{"compound": "bare Si(100), with buckled dimers (p(2×2))", "system": "C atom (in C6H18N3Sn; bonded to 3 H and N; one of 6 alike) of reacted Sn(NMe2)4 (split into C6H18N3Sn (on Si) and C2H6N (on Si)), coverage 0.85 per nm²", "method": "r2SCAN+rVV10", "remark": "other products may be lower", "smallest bond length d(C–H) [Å]": 1.09, "C-H bond length (max) [Å]": 1.10, "C–N bond length [Å]": 1.48, "perpendicular height above the outermost heavy atom of the adsorbate-free substrate [Å]": 1.4}
{"compound": "adsorbate-free Ru(0001)", "system": "C atom (in CH3; bonded to 3 H, and to 3 Ru of the surface) of reacted SiMe3F (split into C2H6FSi (on Ru) and CH3 (on Ru)), adsorption density 0.99 nm⁻²", "method": "r2SCAN+rVV10", "remark": "other products may be lower", "smallest bond length d(C–H) [Å]": 1.09, "C-H bond length (max) [Å]": 1.18, "minimum adsorbate–substrate bond length d(C–Ru) [Å]": 2.17, "max. C-Ru bond length (adsorbate-substrate) [Å]": 2.37, "perpendicular height above the outermost heavy atom of the adsorbate-free substrate [Å]": 1.7}